DFT results

With one-shot HSE06 on r2SCAN+rVV10 orbitals and geometries, we obtain for a vacuum-separated ZrO$_{2}$ (011) slab containing 4 cation planes and constructed from the non-centrosymmetric orthorhombic structure (space group Pca2_1) (polar direction c, 38 Å² surface cell with 1 F⁻ attached to the positive face and 1 O exchanged for F on the negative face) (remark: this method missed its lab check; the k-mesh can miss a band edge) an ionization energy (IE) from the bulk VBM at the face with positive polarization charge of 9.18 eV and an ionisation potential from the bulk valence band maximum at the negatively polarised face of 7.38 eV.
With PBE0-D3(BJ)//ωB97X-D3(BJ), we obtain for dissociative attachment of an electron to an isolated Sb(SH) molecule yielding SH⁻ and atomic Sb (remark: not checked against measurements) a thermochemical threshold at 0 K of 0.26 eV.
With vdW-DF2, we obtain for Ti(NMe2)4 adsorbed on Ru(0001), with a full layer of H in fcc hollows (not dissociated, surface concentration 0.99E14 cm-2) (remark: not checked against measurements; at best metastable, as a reacted form is lower in r2SCAN+rVV10) an adsorption energy (negative if bound) of -0.74 eV.
With r²SCAN, we obtain for an O atom (bonded to 1 In, 1 Ga and 2 Zn; 3.34 Å from the defect) at an O vacancy (charge 0; the missing O was bonded to 1 In and 3 Ga; nearest metals In at 1.8 Å, Ga at 2.0 Å, Ga at 2.3 Å, Ga at 2.3 Å and Zn at 3.5 Å) in amorphous In-Ga-Zn oxide (In:Ga:Zn = 2:3:1) (remark: not checked against measurements; a learned potential made the glass; with the core hole its sign may differ) an initial-state O 1s binding energy relative to the average for oxygen in the defect-free film of 0.43 eV and an initial-state O 1s core-level binding energy shift relative to the same atom in the defect-free structure of 0.39 eV.
Calculations on a Mg dopant on an Al site (MgAl) in rhombohedral lanthanum aluminium oxide (lowest-energy configuration for each charge state) with r²SCAN (remark: rough, as the host's stress is far from linear; not checked against measurements) yield a relaxation volume ΔV$_{rel}$ of the -1 charge state, Fermi energy at the valence band edge of 7.1 Å3, a relaxation volume of the defect with charge -1, electron chemical potential at the CBM of 8.1 Å3, a biaxial strain coefficient of the formation energy ((001) plane, tensile strain positive) in charge state -1, Fermi energy at the valence-band maximum of -147 meV/% and a ∂E$_{form}$/∂ε for [100] uniaxial loading with free lateral relaxation, tensile strain positive, charge -1, Fermi energy at the VBM of -33 meV/%.
Calculations on wurtzite-type AlN with calcium substituted on 8.33% and hafnium on 8.33% of the cation sites ((0001) film, ε$_{xx}$ = ε$_{yy}$ = +2%, single SQS cell (Al$_{40}$Ca$_{4}$Hf$_{4}$N$_{48}$)) with r²SCAN (remark: the same calculation in r2SCAN+rVV10 missed its lab check) yield an optical dielectric constant normal to the c-axis of 4.62 and a high-frequency dielectric constant parallel to the c axis of 4.83.
With transition-state theory on optB88-vdW//r2SCAN+rVV10, we obtain for the reaction [C6H6N]* + HfCl4 → Cl* + [C6H6N]HfCl3 at a full inhibitor layer of aniline (bound by aniline + OH* → C6H6N* + H2O; 4.2 per nm²) on Cu$_{2}$O(100) with 5.6 bridging OH/nm² (model of native copper oxide) (10 Pa gas pressure, 1.43 nm² cell) (remark: not checked against measurements; from a constrained structure, not a true saddle; with estimated vibrations) an activation energy of the reaction from the adsorbed state, from the local Arrhenius slope at 250 °C of 1.59 eV, a log k (base 10, k in s⁻¹) for the surface reaction from the adsorbed state at 250 °C of -2.8 and a log10 γ (γ = reaction probability per collision) at 250 °C of -15.2.
Calculations on AlCl3⁻ production from Al2Cl6 by gas-phase dissociative attachment (neutral fragment AlCl3) with PBE0-D3(BJ)//ωB97X-D3(BJ) (remark: not checked against measurements) yield a thermochemical threshold at 0 K of -0.05 eV.
Calculations on an unsupported Ø 0.86 nm nanowire with [110] axial orientation, made of NiAl (nickel monoaluminide) [Pm-3m] (wire stoichiometry Al$_{10}$Ni$_{10}$, 20 atoms in the 1D unit cell, temperature 300 K, axial current flow) with RPBE on rescaled r2SCAN geometries (remark: not checked against measurements) yield a G$_{ball}$ (ΔE$_{F}$ = -0.2 eV) of 3.53 G₀, a G$_{ball}$ (ΔE$_{F}$ = -0.1 eV) of 5.16 G₀, a G$_{ball}$ (ΔE$_{F}$ = +0.1 eV) of 6.11 G₀ and a G$_{ball}$ (ΔE$_{F}$ = +0.2 eV) of 7.65 G₀.
With LAK on r2SCAN geometries, we obtain for an O atom (bonded to 1 In and 2 Ga; 3.09 Å from the defect) at interstitial H (charge +1; as a hydroxyl; nearest metals In at 2.6 Å, Zn at 2.7 Å, Zn at 2.7 Å, Zn at 2.7 Å and Ga at 3.3 Å) in low-density a-InGaZnO$_{4}$ (ρ = 5.24 g/cm³) (remark: such values missed their lab check; a learned potential made the glass) a ¹⁷O NMR quadrupolar coupling parameter C_Q of 4.94 MHz.
Calculations on a surface Al atom (bonded to 3 N, and to F of the adsorbate; 2.0 Å below the adsorbate-free surface's top heavy atom) beside reacted F2 (split into HF (with H from the slab, with no bond to the surface) and F (on Al)) on AlN(0001) slab with a mixed top termination of 75% Al–NH$_{2}$ and 25% Al–NH$_{3}$ (adsorbed at a surface density of 1.00 × 10¹⁴ per cm²) with HSE06 ΔSCF on r2SCAN+rVV10 geometries (remark: its lab check passed, but had no case like this; the slab has an unscreened polarization field; the slab's own field lowers the top's lines by roughly 0.55 eV against the substrate's; its calibration, in a metal, may not carry over; other products may be lower) yield an Al 2p3/2 BE (vs. E$_{vac}$ of the adsorbate-free surface, one-point calibration to experiment) of 77.50 eV.
Calculations on cyclo[CH2CH2CH2CH2CH2] adsorbed on Ni-terminated δ-Ni2Si(100) (axes b < a < c) with detailed balance with unit sticking on r2SCAN+rVV10//rev-vdW-DF2 (remark: the same calculation in rev-vdW-DF2 missed its lab check on binding energies) yield a log10(k$_{d}$/s⁻¹) for desorption at 200 °C of 7.8, a log10(k$_{d}$/s⁻¹) for desorption at 300 °C of 9.2 and a log10(k$_{d}$/s⁻¹) for desorption at 400 °C of 10.1.
Calculations on Te on Si's site in diamond cubic Si [Fd-3m] with G0W0 from r2SCAN + r2SCAN relaxation energies (remark: not converged with the cell's size; not checked against measurements) yield a (2+/1+) charge transition level above the VBM of 0.75 eV. When Si (Fd-3m) is measured, the defect level above the valence band is 0.73 eV (for Te, double donor, Te+/Te2+ (A-center), optical threshold, approximate, photo-ESR).
With r2SCAN + T-matrix and Boltzmann transport, we obtain for Y on Al's site in alpha-Al2O3 [R-3c] (neutral, 1e20 defects/cm³) (remark: this method missed its lab check) a lattice thermal conductivity perpendicular to the c axis at room temperature of 28.1 W m-1 K-1 and a lattice contribution to the thermal conductivity in the c direction at room temperature of 28.3 W m-1 K-1.
With HSE06 on r2SCAN+rVV10 geometries, we obtain for wurtzite AlN with Gd on 16.7% of the cation sites ((0001) film at +2% biaxial strain, one quasi-random Al40Gd8N48 cell) (remark: this method missed its lab check; 4f levels left out) a theoretical band gap (counting any defect levels) of 4.31 eV.
With PBEsol on HSE06 geometries, we obtain for Cr on Ga's site in beta-Ga2O3 [C2/m] (charge +1, spin 1, on the Ga site with 6 O at a mean 2.00 Å, about Cs symmetry, nucleus: Ga with 6 O at 1.93 to 2.10 Å, 3.06 Å from the atom with the most spin, mean of 2 alike) (remark: the isotropic part lacks core polarization) an isotropic hf interaction constant a of ⁶⁹Ga of 54.2 MHz and an anisotropic part (A∥ − a$_{iso}$)/2 of the ⁶⁹Ga hyperfine interaction of 1.61 MHz.
Calculations on interstitial P in Cu [Fm-3m] (another low site, P next to 7 Cu, 1.56 Å from the nearest ideal Cu site) with r²SCAN yield a lowest of the three local vibrational mode energies of P (host atoms fixed) of 41 meV, a P LVM energy (middle of 3 modes, fixed host) of 49 meV and a highest of the three localised-mode energies of phosphorus (frozen host) of 49 meV.
Calculations on the gas-phase dissociative ionization e⁻ + Ir(SiH3)(CO) → Ir(SiH3) + CO⁺ + 2 e⁻ with r2SCAN-D4//ωB97X-D3(BJ) (remark: not checked against measurements; includes a large, rough spin-orbit shift) yield a thermochemical threshold at 0 K of 16.68 eV.
With HSE06 ΔSCF on r2SCAN+rVV10 geometries, we obtain for an N atom (in C6H20AlN3; bonded to H, 2 C and Al) of reacted Al(NMe2)3 (turned into C6H20AlN3 (with H2 from the slab, on O)) on amorphous SiO$_{2}$ surface at a coverage of 4.1 OH per nm² (adsorbed at a surface density of 0.69 × 10¹⁴ per cm²) (remark: not checked against measurements; one small patch, and a learned potential made the glass; the surface is metastable, as it has a lower form; other products may be lower) a N 1s CLS (reference: N bonded to 2 C and Al in gas-phase Al(N(CH3)2)3) of 3.36 eV.
Calculations on a free-standing (011) film of 8 cation layers cut from polar orthorhombic (Pca21) Hf0.5Zr0.5O2 (polar axis c, Hf and Zr in alternate planes, with 2 × (OH⁻ added on the positive face and H⁺ added on the negative face) per 37 Å² cell) with r2SCAN+rVV10 (remark: not checked against measurements; includes the effect of the field from its faces' net charge) yield an excess stress per surface in the direction of the 5.25 Å cell edge (positive values tensile) of -1.64 N/m, a surface excess stress per side of the slab, at right angles to the 5.25 Å cell axis (negative if compressive) of 3.85 N/m and an absolute excess shear stress per surface along the 5.25 Å lattice vector of 0.32 N/m.
With r2SCAN with HSE06 band edges, we obtain for a Zr dopant on a C site (ZrC) in 3C-carborundum [F-43m] (optimal growth conditions for doping, Zr at -1.96 eV and C at -0.58 eV on a chemical-potential scale where the pure elements are 0) (remark: not converged with the cell's size; not checked against measurements) a defect formation energy of the +2 charge state for E$_{F}$ at the valence band edge of 7.44 eV, a defect formation energy of the +1 charge state for E$_{F}$ at the valence band edge of 8.88 eV, a defect formation energy of the 0 charge state for E$_{F}$ at the valence band edge of 10.57 eV, a defect formation energy of the -1 charge state for E$_{F}$ at the valence band edge of 13.44 eV and an energy of defect formation with the Fermi level at the gap centre of 9.67 eV.
With r2SCAN+rVV10, we obtain for the reaction Si-N + NH3 → Si-NH2 + H-N of one molecule with one Si-N bond in a-SiBCN containing 8 at.% H (Si$_{28}$B$_{24}$N$_{54}$C$_{8}$H$_{10}$ cell) (at one 1.84 Å bond picked for a low transition state and for a low product, with the attacked Si bonded to 4 N, and the leaving N to 3 Si at angles of 108° and 129° to the bond, with the molecule beside it, before it reacts) (remark: the glass is a bond-switching model) a distance between the attacked Si and the leaving N of 1.90 angstrom, a d(Si–N) between the attacked atom and the N from the molecule of 2.05 angstrom, a distance between the attacking molecule's nitrogen and the transferring hydrogen of 1.03 angstrom and an internuclear distance r from the migrating H to the leaving-group N of 2.95 angstrom.
With r2SCAN+rVV10, we obtain for tetragonal P42/nmc ZrO$_{2}$ with Lu substituting 6.25% of the cation sites and charge-compensating vacancies on 1.56% of the O sites (Zr$_{30}$Lu$_{2}$O$_{63}$ SQS supercell, one configuration, matched to the polar phase's (111) plane at +2% biaxial strain, own lowest-energy orientation) (remark: the tetragonal cell is distorted, and is tetragonal only on average) a mass density of 6.184 g/cm³ and an effective frequency of the polar phonons of 185 cm⁻¹.
Calculations on zinc blende AlN co-doped with 12.5% Zn and 12.5% Ti on the cation sites (fully relaxed Al$_{36}$Zn$_{6}$Ti$_{6}$N$_{48}$ supercell, one special quasi-random structure) with GGA-PBEsol (remark: not checked against measurements) yield an energy referenced to the wurtzite polymorph of 9.3 meV per formula unit.